Simulation summary

Within r²SCAN, the (1 1 0) face of BaSi [Cmcm] (Ba-terminated, with Si beneath) is found to have a half the trace of the surface stress tensor (tensile positive) of 1.1 N/m.
The (0 0 1) face of Rh2ScSi2 [I4/mmm] (Si-terminated, with 2 Rh beneath) was studied in r²SCAN, where its WF equals 4.7 eV.
Within r²SCAN with HSE06 band edges, an oxygen-site vacancy in O16Sn7Ti [Immm] (at fractional coordinates (0, 0.19, 0.12), position 8l) is found to have a number of unpaired electrons in the +2 charge state of 0.00, a number of unpaired electrons in the +1 charge state of 1 and a number of unpaired electrons in the 0 charge state of 0.00.
The (0 0 1) face of ordered TiGe0.25Si1.75 [P-1] (terminated by 2 Ti, with 2 Si and GeSi beneath) was studied in r²SCAN, where its WF equals 3.4 eV.